Calculated properties

CoRhH₆ [R3̄, no. 148] was studied in r2SCAN, where its cell volume per atom equals 6.2 A^3/atom.